GeNiRuSiSr [C2221] by rSCAN (remark: doubtful: it includes the strain energy of another functional's geometry) => mixing energy relative to SrNiRuGe2 and SrNiRuSi2 in the I-4m2 structure -3.713 meV/atom